Simulation summary

Sc4C2SbP [P-6m2]
functional: r2SCAN+rVV10
density of states within about 0.2 eV of the Fermi energy: 0.223 states/eV per atom

BaCu2P2 [I4/mmm]
functional: AM05
density of states within about 0.2 eV of the Fermi energy: 0.479 states/eV per atom

Au2InSi3 [P-4m2]
functional: MS2
density of states within about 0.2 eV of the Fermi energy: 0.354 states/eV per atom

CaScZn4 [Pmmm]
functional: HSE06
density of states within about 0.2 eV of the Fermi energy: 0.432 states/eV per atom

Mg3Zn2Cu [Cmmm]
functional: r²SCAN
density of states within about 0.2 eV of the Fermi energy: 0.273 states/eV per atom

W2Ru3Al3 [P-6m2]
functional: MS2
remark: doubtful
density of states within about 0.2 eV of the Fermi energy: 0.627 states/eV per atom

Cu2VTeS3 [Cm]
functional: r2SCAN+D3(BJ)
density of states within about 0.2 eV of the Fermi energy: 0.550 states/eV per atom

SrCo3Ga2 [P6/mmm]
functional: r2SCAN+SOC
density of states within about 0.2 eV of the Fermi energy: 0.501 states/eV per atom
max. atomic spin moment ms: 1.250 Bohr magnetons
magnitude of the largest atomic orbital magnetic moment: 0.073 Bohr magnetons

LaPd4Zn [Cmmm], -1.5% isotropic strain within the (100) plane
functional: r²SCAN
density of states within about 0.2 eV of the Fermi energy: 0.317 states/eV per atom
E_strained − E_unstrained: 5.360 meV atom⁻¹
avg. in-plane stress (+ = tension): -3.206 GPa

AuLi4 [I4/mmm]
functional: MS-B86bl
density of states within about 0.2 eV of the Fermi energy: 0.354 states/eV per atom

YOs2GeAs [I4mm]
functional: LDA
density of states within about 0.2 eV of the Fermi energy: 0.393 states/eV per atom

YRhAuIn [Pmmm]
functional: r2SCAN+SOC
density of states within about 0.2 eV of the Fermi energy: 0.452 states/eV per atom
Fermi-surface average of vF: 6.161 10⁵ m/s

AgAu5In2 [I4/mmm]
functional: HSE06
remark: doubtful: it relaxed to a cell whose proportions differ from the given one's by over 8%
density of states within about 0.2 eV of the Fermi energy: 0.272 states/eV per atom

vanadium ditelluride [P-3m1], +2.4% [1-100]/[0001] shear strain
functional: LDA
density of states within about 0.2 eV of the Fermi energy: 0.845 states/eV per atom
Fermi-surface average of vF: 3.039 10⁵ m/s
max. atomic spin moment ms: 0.000 Bohr magnetons
spin polarization near the Fermi level: 34.93 %

Sb3Se2 [R-3m], -3.6% isotropic strain within the (0001) plane
functional: GAM
remark: doubtful: it relaxed to a cell whose proportions differ from the given one's by over 8%
density of states within about 0.2 eV of the Fermi energy: 0.714 states/eV per atom
E_strained − E_unstrained: 11.58 meV atom⁻¹
avg. in-plane stress (+ = tension): -1.457 GPa

SrNiCu2 [R3m]
functional: vdW-DF-cx
density of states within about 0.2 eV of the Fermi energy: 0.450 states/eV per atom
Fermi-surface average of vF: 5.386 10⁵ m/s